With RPBE-D3//r²SCAN+rVV10, we obtain for Si2H6 adsorbed on Si-CH3-terminated a-SiO2 (4.1 Si-CH3 nm⁻²) (molecular adsorbate, areal density 0.69 nm⁻²) (remark: not checked against measurements; one small patch, and a learned potential made the glass) an adsorption energy (negative if bound) of -0.43 eV.